## tribarium silicate (Ba3SiO5) in No. 140, W_Si, 1 of 4 replaced
HSE06 hybrid DFT results
a-axis length: 7.360 Å
unit-cell edge length c: 11.60 Å
⟨d_NN⟩ (dopant site, 4-fold coordination): 1.853 Å
volume change per atom: 4.762 %

## Al8CuIr2Pt in No. 89, Zn_Cu, 1 of 4 replaced
r2SCAN meta-GGA results
a-axis length: 5.978 Å
unit-cell edge length c: 5.236 Å
⟨d_NN⟩ (dopant site, 10-fold coordination): 2.622 Å
volume change per atom: 0.317 %

## iron monoaluminide (FeAl) in No. 221, Hf_Fe, 1 of 16 replaced
DFT (PBEsol) results
a-axis length: 2.878 Å
⟨d_NN⟩ (dopant site, 8-fold coordination): 2.673 Å
volume change per atom: 3.511 %

## BaInVF6 in P3m1
r2SCAN meta-GGA results
a-axis length: 5.804 Å
unit-cell edge length c: 4.625 Å